First-principles data

* substitutional chlorine impurity (Cl_O) in amorphous In-Ga-Zn-O of composition In:Ga:Zn = 3:1:1, O site, original bond lengths 2.07 Å (Zn) and 2.12, 2.16, 2.22 Å (In), Fermi energy at the CBM, relative to ½Cl2 and ½O2: HSE06 (remark: a learned potential made the glass; not checked against measurements; one site in one model) formation energy (charge +1) 2.15 eV